formula  system  theory  remark  result
bare W(110) slab  (cyclopentadienyl)tris(dimethylamido)hafnium adsorbed on a full inhibitor layer of C6H6 (bound by C6H6 → C6H5* + ½ H2; 2.7 per nm²), slab cell with a surface area of 1.48 nm²  transition-state theory on rev-vdW-DF2//r2SCAN+rVV10  not checked against measurements; with estimated vibrations  Arrhenius Ea for molecular desorption at 250 °C 0.67 eV; base-10 logarithm of the rate constant for desorption of the intact molecule in s⁻¹ at 150 °C 11.1; base-10 logarithm of the rate constant for desorption of the intact molecule in s⁻¹ at 250 °C 12.6
single N atom inserted into amorphous Ti₃₇Al₂₇C₃₆  average over simulation cells, lowest-energy site half occupied, in equilibrium with N₂ treated as an ideal gas  PBEsol on rescaled r2SCAN geometries  not checked against measurements; the glass itself settled at a site, which makes this unsure; a learned potential made the glass  log₁₀(P_gas/1 bar) at T = 25 °C -67.3; log₁₀(P_gas/1 bar) at T = 100 °C -51.9; log₁₀(P_gas/1 bar) at T = 400 °C -24.9
amorphous oxide with a metal composition of In:Ga:Zn = 5:1:6  hydroxyl's O at interstitial H (charge -1; with two electrons trapped on metals)  r2SCAN  such values missed their lab check; a learned potential made the glass; most sites may ionize in a larger cell; some sites aren't minima in HSE06; most sites include a lasting rearrangement of the glass; most sites are probably less stable than at charge +1  average absolute ¹⁷O quadrupole coupling constant C_Q for the 4 sites where O is bonded to 1 In and 2 Zn 5.07 MHz
AsF₃⁺ formation from gas-phase AsOF₃ (e⁻ + AsOF₃ → AsF₃⁺ + O + 2e⁻)  -  CCSD(T)//ωB97X-D3(BJ)  not checked against measurements  thermodynamic energy threshold E_thr at 0 K 15.25 eV
cation-codoped polar orthorhombic HfO₂ containing Al (3.12% of cation sites) and Nb (3.12% of cation sites)  no applied stress, one quasirandom Hf₃₀AlNbO₆₄ supercell, single-domain homogeneous reversal by way of the T phase (P4_2/nmc)  r2SCAN  not checked against measurements; the tetragonal structure is distorted  ferroelectric switching barrier 59.6 meV per formula unit; E_reversed − E_initial (dopants fixed in place) -0.9 meV per formula unit; Ps along c (ΔP/2) 49.6 μC cm⁻²
solid Ga(BH4)(Me)2  P212121 molecular crystal, primitive cell of 4 formula units  r2SCAN-D4//rev-vdW-DF2  the same calculation in rev-vdW-DF2 missed its lab check on differences between like compounds  sublimation energy at 0 K without ZPE 62.6 kJ mol⁻¹; Δ_subH at 298 K 56.3 kJ mol⁻¹; D4 vdW part of the vibrationless sublimation energy 29.7 kJ mol⁻¹
gas-phase abstraction Ni(tmeda)Cl2 + SiH3 → Ni(tmeda)Cl + SiH3Cl  tmeda: tetramethylethylenediamine  ωB97M-V//ωB97X-D3(BJ) (ωB97X-V for some structures)  -  κ_Eckart (highest TS, 100 °C) 1; κ_Eckart (highest TS, 200 °C) 1; κ_Eckart (highest TS, 300 °C) 1; κ_Eckart (highest TS, 400 °C) 1
amorphous Si₃N₄, surface groups: 4.3 NH₂/nm² + 4.3 NH/nm²  reaction OctSH → C8H17S* + H* (by S-H scission, opening one of the surface's Si-N bonds; OctSH = 1-octanethiol), 2.33 nm² periodic slab, gas held at 10 Pa  transition-state theory on optB88-vdW//r2SCAN+rVV10  r2SCAN+rVV10 missed its lab check on sticking probabilities; its edge-sharing tetrahedra may be unusually reactive; one patch of a glass that a learned potential made; the slab has a lower form; with estimated vibrations  log10(k/s⁻¹) from the adsorbed state at 250 °C 1.8